Calculated properties

Task: estimate the B3LYP result for Ruddlesden-Popper SnSr2O4 (No. 139).
Answer: volume 15 Å³ per atom